Computed values

free-standing (111) slab of polar orthorhombic (Pca21) Hf0.5Zr0.5O2 with 5 cation layers, polar axis c, Hf and Zr in alternate planes, at +3% biaxial strain, with 1 × (OH⁻ added on the positive face and H⁺ added on the negative face) per 48 Å² cell / r2SCAN+rVV10 (remark: not checked against measurements) / cation Bader charge averaged over cation layer 1 (layer 1 at the positive polar face) 2.64 e / cation Bader charge averaged over cation layer 2 (layer 1 at the positive polar face) 2.67 e / cation Bader charge averaged over cation layer 3 (layer 1 at the positive polar face) 2.68 e / cation Bader charge averaged over cation layer 4 (layer 1 at the positive polar face) 2.68 e / cation Bader charge averaged over cation layer 5 (layer 1 at the positive polar face) 2.65 e
unsupported 4-cation-layer HfO2 (100) slab cleaved from the antipolar Pbca phase, orientation given in the axes of a 10.0 × 5.2 × 5.0 Å cell, both faces clean / r2SCAN+rVV10 (remark: not checked against measurements; it may have no barrier to the lower form; only metastable) / mean Bader charge of the cations in cation layer 1, counted inward from the surface and averaged over the two faces 2.57 e / mean Bader charge of the cations in cation layer 2, counted inward from the surface and averaged over the two faces 2.65 e